Simulation summary

formula, symmetry, system, method, remark, result
PdH2S4O14 (1 0 1) surface, No. 14, "terminated by O (out of SO3) over H, SO (out of SO3), half a plane of O, half a plane of O, O, half a plane of O, 2 O (out of SO3), S, H, Pd, S, SO2 (out of SO3) and 2 O", r2SCAN+rVV10, -, site-projected magnetic moment of the outermost Pd atoms 0.00 μ_B
L21 Ni2MnGa (1 1 1) surface, -, terminated by half a plane of Mn over Ni, DFT-r2SCAN, -, site-projected magnetic moment of the outermost Mn atoms 4.01 μ_B; site-projected magnetic moment of the outermost Ni atoms 0.43 μ_B
SrRh2F11 (1 1 2) surface, No. 140, "terminated by F over 2 F, 2 F and Rh", DFT-r2SCAN, -, site-projected magnetic moment of the outermost Rh atoms 0.89 μ_B
Gd2WO6 (0 0 1) surface, No. 19, "terminated by O over O, O and W", DFT-r2SCAN, -, site-projected magnetic moment of the outermost Gd atoms 6.75 μ_B
NaNd2OsO6, P21/c, "(010) surface, ending in O over O", DFT-r2SCAN, 4f moments left out, site-projected magnetic moment of the outermost Os atoms 1.20 μ_B
EuCl2, Pnma, "(011) surface, ending in Cl over Cl and Eu", r2SCAN+rVV10, -, site-projected magnetic moment of the outermost Eu atoms 6.89 μ_B
U4Tc7Ge6 (1 0 0) surface, No. 229, terminated by half a plane of U4Tc2 over Ge, DFT-r2SCAN, -, site-projected magnetic moment of the outermost U atoms 1.66 μ_B; site-projected magnetic moment of the outermost Tc atoms 0.30 μ_B
FeV2S4 (2 0 -1) surface, No. 12, terminated by S over VS, DFT-r2SCAN, -, site-projected magnetic moment of the outermost V atoms 1.53 μ_B; site-projected magnetic moment of the outermost Fe atoms 3.47 μ_B
perovskite calcium ruthenium trioxide (0 0 1) surface, -, terminated by 2 O over O, DFT-r2SCAN, -, site-projected magnetic moment of the outermost Ru atoms 1.10 μ_B
HfVO4 (0 0 1) surface, No. 12, terminated by O over O and HfV, r2SCAN+U, -, site-projected magnetic moment of the outermost V atoms 0.74 μ_B
La2Fe2Si2C (0 0 1) surface, No. 12, terminated by La over Si, DFT-r2SCAN, -, site-projected magnetic moment of the outermost Fe atoms 1.66 μ_B
RuO2, P42/mnm, "(100) surface, ending in O over Ru", DFT-r2SCAN, -, site-projected magnetic moment of the outermost Ru atoms 0.90 μ_B
V4As3 (2 0 -1) surface, No. 12, terminated by half a plane of V over VAs, DFT-r2SCAN, -, site-projected magnetic moment of the outermost V atoms 2.28 μ_B
Ni2RhS4 (0 1 1) surface, No. 74, terminated by half a plane of Ni2Rh over 4 S, DFT-r2SCAN, -, site-projected magnetic moment of the outermost Ni atoms 0.09 μ_B
Ba3V2O7 (0 0 1) surface, No. 139, terminated by BaO over VO2, r2SCAN+U, "The ionisation energy lies outside the usual range, so it may be wrong", site-projected magnetic moment of the outermost V atoms 0.75 μ_B
MnP-type cobalt monophosphide (0 0 1) surface, -, terminated by P over Co, DFT-r2SCAN, -, site-projected magnetic moment of the outermost Co atoms 0.00 μ_B
MnCo3Ga2 (0 0 1) surface, No. 65, terminated by half a plane of Co over MnGa2, DFT-r2SCAN, -, site-projected magnetic moment of the outermost Co atoms 1.91 μ_B
cubic Laves phase YFe2 (1 1 0) surface, -, terminated by half a plane of Fe over YFe, DFT-r2SCAN, -, site-projected magnetic moment of the outermost Fe atoms 2.84 μ_B; site-projected magnetic moment of the outermost Y atoms 0.42 μ_B
FeNi2 (3 1 0) surface, No. 12, terminated by FeNi2 over FeNi2, DFT-r2SCAN, -, site-projected magnetic moment of the outermost Fe atoms 3.22 μ_B; site-projected magnetic moment of the outermost Ni atoms 0.83 μ_B
Gd2Cu2In, P4/mbm, "(110) surface, ending in half a plane of In over Gd", DFT-r2SCAN, -, site-projected magnetic moment of the outermost Gd atoms 7.23 μ_B
EuAuAs (0001) surface, No. 194, terminated by half a plane of Eu over AuAs, DFT-r2SCAN, -, site-projected magnetic moment of the outermost Eu atoms 6.91 μ_B
SrCoRuO6, P312, "(11-20) surface, ending in 2 O over O", r2SCAN+U, -, site-projected magnetic moment of the outermost Ru atoms 0.01 μ_B
SrCaVF6 (10-10) surface, No. 163, "terminated by VF2 (out of CaVF2) over 2 F, Ca (out of CaVF2) and 2 F", r2SCAN+U, -, site-projected magnetic moment of the outermost V atoms 2.17 μ_B
C4H8CuN4O8, C2/c, "(11-1) surface, ending in O (out of HO3) over N, H, O, HO2 (out of HO3) and H", r2SCAN+rVV10, -, site-projected magnetic moment of the outermost Cu atoms 0.69 μ_B
Mn2TaSe6 (2 0 -1) surface, No. 12, terminated by 2 Se over Se, r2SCAN+rVV10, -, site-projected magnetic moment of the outermost Mn atoms 3.46 μ_B
Ni3Pt4Sn, I4/mmm, "(101) surface, ending in half a plane of Sn over Pt", DFT-r2SCAN, -, site-projected magnetic moment of the outermost Ni atoms 1.08 μ_B
bct triiron boride (1 1 0) surface, -, terminated by Fe over Fe and FeB, DFT-r2SCAN, -, site-projected magnetic moment of the outermost Fe atoms 2.80 μ_B
Mg4MnO5 (3 1 -2) surface, No. 12, terminated by Mg4MnO5 over Mg4MnO5, r2SCAN+U, -, site-projected magnetic moment of the outermost Mn atoms 4.20 μ_B
europium disilicide (0 0 1) surface, No. 141, terminated by half a plane of Si over half a plane of Si and Eu, DFT-r2SCAN, -, site-projected magnetic moment of the outermost Eu atoms 6.79 μ_B
Sr2CrNbO6, Fm-3m, "(110) surface, ending in half a plane of O over Sr2CrNbO2", r2SCAN+U, -, site-projected magnetic moment of the outermost Cr atoms 2.18 μ_B
MoSi2-type FeAl2 (1 1 0) surface, No. 139, terminated by FeAl2 over FeAl2, DFT-r2SCAN, -, site-projected magnetic moment of the outermost Fe atoms 2.22 μ_B
TmCoSn (1 0 0) surface, No. 62, terminated by Tm over Co, DFT-r2SCAN, 4f moments left out, site-projected magnetic moment of the outermost Co atoms 1.52 μ_B